Simulation summary

formula & space group & system & functional & result \\
\hline
Bi₄Ba₃Li₄ & Immm, no. 71 & - & r2SCAN+rVV10 & magnetic moment 0.00 Bohr magnetons per atom \\
ZrBrCl & P3̄m1, no. 164 & - & r2SCAN+rVV10 & magnetic moment 0.00 Bohr magnetons per atom \\
Pd₂RbAs₂ & Cmcm, no. 63 & - & r2SCAN+rVV10 & crystallographic density Dx 6.12 g cm⁻³; energy relative to competing phases -12 meV/atom; cohesive energy (E_coh) 3.68 eV atom⁻¹; N(EF) 0.27 per eV per atom \\
ordered Cs₀.₂₅Rb₀.₇₅TaO₃ & R3m, no. 160 & - & DFT-r2SCAN & crystallographic density Dx 7.98 g cm⁻³; energy relative to competing phases 74 meV/atom; cohesive energy (E_coh) 6.22 eV atom⁻¹ \\
YScSe2 & R3m & - & DFT-r2SCAN & width of the hyperbolic energy window 0.00 eV; metric chroma (C*) 34; CIE L* 65; a* 12; b* 32; smallest eigenvalue of the plasma frequency tensor 1.46 eV \\
HgBrCl & Cmc2₁, no. 36 & - & DFT-HSE06 & calculated smallest direct band-gap energy Eg,dir 3.54 eV \\
BiCoZr & F4̄3m, no. 216 & - & DFT-r2SCAN & electronic dielectric constant 18.64; lowest zone-centre optical mode frequency 177 1/cm; phonon ω_max 267 1/cm \\
CuZr & Pm3̄m, no. 221 & wavelength: 633, thickness: 10 & PBE, from the optical spectrum & plasma frequency of the Drude term 4.91 eV \\
AlSCNCl₂ & Pm, no. 6 & - & r2SCAN+rVV10 & crystallographic density Dx 2.14 g cm⁻³; energy relative to competing phases 190 meV/atom; cohesive energy (E_coh) 4.48 eV atom⁻¹ \\
ThScS₃ & Cmcm, no. 63 & - & r2SCAN+rVV10, from the optical spectrum & plasma frequency of the Drude term 2.20 eV \\
Na2AuH6 & Fm-3m & - & DFT-r2SCAN & cell volume per atom 10.5 Å^3/atom \\
defect chalcopyrite cadmium thioaluminate & I4̄, no. 82 & - & a calculation of effective masses (r2SCAN on HSE06's structure, without spin-orbit coupling) & mean hole effective mass mh* 2.89 m₀; electron density-of-states effective mass 0.29 m₀; effective electron mass mn* in the direction of lowest mass 0.27 m₀; maximum directional electron effective mass 0.38 m₀; vertical energy gap from the conduction band edge to the next band up 0.60 eV; valence-band DOS effective mass 8.47 m₀ \\
Na2(NO2)(NO3) & C2 & - & DFT-PBEsol & cell volume per atom 13.1 Å^3/atom \\
ZnPdMgGe & F4̄3m, no. 216 & - & DFT-r2SCAN & enthalpy of formation -0.19 eV atom⁻¹ \\
Ge₂SiO₇B & P1, no. 1 & - & r2SCAN+rVV10 & magnetic moment 0.00 Bohr magnetons per atom \\
In₂AsSeBr & P3m1, no. 156 & - & DFT-r2SCAN & electron band mass 0.16 m₀ \\